Calculated properties

- HfZrSn2O8 (hafnium zirconium tin oxide) (space group Immm, No. 71): DFT-LDA (remark: doubtful: it includes the strain energy of another functional's geometry) ΔH_mix relative to HfSnO4 (Cmmm) and ZrSnO4 (Cmmm) 0.183 meV per atom